Calculated properties

tetragonal ZnMgSe₂ (P-4m2, #115), Fᵢ center, alloy with an ordered atomic arrangement / DFT-HSE06 / F–Mg nearest-neighbour bond length for charge +1 1.88 angstrom